1. orthorhombic HgZn<sub>4</sub>STe<sub>4</sub> [Imm2, no. 44]: HSE06 calculated smallest valence-to-conduction band gap at the same k-point 1.489 eV
2. CdHg4Te5 [Imm2], (100) surface, 9.2 Å film: HSE06 (remark: doubtful: the cells may differ in a second way, such as a distortion that only some of them made, so their differences needn't come from the stated change) conduction band minimum below the vacuum level 4.0 eV
3. MgIrZn, slab cut parallel to the (110) plane, about 9 Å thick, with Al for the outermost Mg: WC calculated energy band gap 0.0 eV
4. monoclinic TaNbNi<sub>2</sub>Al<sub>4</sub> [Cm, no. 8], substitutional tungsten on the tantalum site, 1 in 4: GAM DOS near E<sub>F</sub> (about ±0.4 eV) 0.714 states/eV per atom